DFT results

Crystal  Space group  System  Functional  Result
orthorhombic Sc4AlInN6  Cmmm  (010)-oriented surface, t_film = 13.4 Å  DFT-PBE  mean nearest-neighbour distance 2.146 Å; distance between the top and bottom atomic planes of the slab 11.49 Å; minimum distance between any two atoms 2.003 Å
monoclinic LuScSi2O7  C2  substitutional Cl on the O site (ClO) (site 3 of 4), on 1 of 21 sublattice sites  DFT-HSE06  calculated widest DOS gap near the Fermi level E_F 4.596 eV; calculated energy gap between occupied and unoccupied states 1.432 eV; total spin magnetic moment of the cell 1 μ_B; maximum local spin moment 0.187 μ_B